Calculations on H4 Sc3 Zn1 [P4/mmm] with r2SCAN yield a crystal density of 3.73 g/cm³, an energy above the convex hull of competing phases of 6 meV/atom, a cohesive energy of 3.53 eV atom⁻¹ and an electronic DOS g(E_F) of 0.31 per eV per atom.

Calculations on Y4C3 [I-43d] with r2SCAN yield a crystal density of 5.32 g/cm³, an energy above the convex hull of competing phases of 52 meV/atom and a cohesive energy of 6.01 eV atom⁻¹.

Calculations on LaRu2B2 [Fddd] with revTPSS yield a crystal density of 8.09 g/cm³ and an electronic DOS g(E_F) of 0.43 per eV per atom.

Calculations on As4 Ga2 Sn1 Zn1 [I-4] with r2SCAN+rVV10 yield a crystal density of 5.46 g/cm³, an energy above the convex hull of competing phases of 3 meV/atom and a cohesive energy of 3.27 eV atom⁻¹.

With r2SCAN, we obtain for Ba6ThO8 [Fm-3m] a crystal density of 5.92 g/cm³, an energy above the convex hull of competing phases of 32 meV/atom and a cohesive energy of 5.74 eV atom⁻¹.

Calculations on As1 Bi1 O1 [P21/m] with r2SCAN yield a crystal density of 8.09 g/cm³, an energy above the convex hull of competing phases of 182 meV/atom, a cohesive energy of 3.24 eV atom⁻¹ and an electronic DOS g(E_F) of 0.07 per eV per atom.

Calculations on Lu2Ta3N4 [P63/mmc] with r2SCAN yield a crystal density of 14.12 g/cm³, an energy above the convex hull of competing phases of 37 meV/atom, a cohesive energy of 7.28 eV atom⁻¹ and an electronic DOS g(E_F) of 0.16 per eV per atom.

Calculations on Os1 Re3 Si2 Sr1 [Amm2] with r2SCAN yield a crystal density of 12.21 g/cm³, an energy above the convex hull of competing phases of 42 meV/atom, a cohesive energy of 6.20 eV atom⁻¹ and an electronic DOS g(E_F) of 0.60 per eV per atom.